{"formula": "YBiSbO4Br", "sg": "I4/mmm", "case": "+1.5% biaxial strain in the (001) plane, other dimensions held", "xc": "HSE06@PBE", "calculated VBM–CBM gap [eV]": 1.73}
{"formula": "KLiNb2O6", "sg": "R3m", "case": "-1.6% biaxial strain in the (0001) plane", "xc": "DFT-r2SCAN", "remark": "doubtful", "lattice parameter c [angstrom]": 16.34, "maximum first-shell bond length around oxygen [angstrom]": 1.819}
{"formula": "rhombohedral Cr₂NbHf₂N₅", "sg": "R3m", "case": "-3% (0001) biaxial strain, out-of-plane dimension fixed", "xc": "DFT (LDA)", "nearest-neighbor distance averaged over all atoms [angstrom]": 2.072, "shortest Hf–X distance (X in the first shell) [angstrom]": 2.147, "maximum first-shell bond length around hafnium [angstrom]": 2.179}
{"formula": "orthorhombic BiSrO₂I", "sg": "Cmcm", "case": "uniaxial [100] strain of -0.5%", "xc": "DFT-PBEsol", "harmonic mean of the directional hole effective masses [m_0]": 1.652, "E_strain [meV atom⁻¹]": 0.149, "σ_uniaxial (tensile > 0) [GPa]": -0.460}
{"formula": "fcc Pd", "xc": "AM05", "bulk modulus B [GPa]": 202, "experiment": "bulk modulus 184 GPa (fcc)"}
{"formula": "MgCdZnSe3", "sg": "P3m1", "case": "on the lattice of MgCdZnS3", "xc": "PBE+D3(BJ)", "electron band mass [m_0]": 0.14}
{"formula": "HgZnS2", "sg": "P3m1", "case": "+1.6% uniaxial strain along [0001]", "xc": "PW91", "minimum optical phonon frequency ω_min at the Γ point (imaginary modes negative) [cm^-1]": 37.91}
{"formula": "SnGe5N8", "sg": "F-43m", "case": "+1.6% uniaxial strain along [001], other dimensions held", "xc": "DFT-PBE", "calculated VBM–CBM gap [eV]": 1.19}
{"formula": "monoclinic ZrHfCl₈", "sg": "P2", "case": "+2% equibiaxial strain in (100)", "xc": "PBE+D3(BJ)", "a-axis lattice constant [angstrom]": 6.172, "b-axis lattice constant [angstrom]": 7.519, "lattice parameter c [angstrom]": 6.433, "D_calc [g/cc]": 3.271, "nearest-neighbor distance averaged over all atoms [angstrom]": 2.389, "shortest Cl–X distance (X in the first shell) [angstrom]": 2.321}
{"formula": "tetragonal Pb₃NiP₄", "sg": "I4̄2m", "xc": "MACE-MPA-0 (machine-learned potential)", "ΔEf [eV atom⁻¹]": 0.12}
{"formula": "γ-CuBr", "sg": "F-43m", "case": "-1% biaxial strain in the (111) plane", "xc": "DFT-PBE", "remark": "doubtful", "direction-averaged in-plane stress σip (positive for tension) [GPa]": -0.605}
{"formula": "monoclinic GeSi₂N₄", "sg": "Pm", "case": "uniaxial [010] strain of -2%", "xc": "DFT (LDA)", "volume [A^3/atom]": 10.8}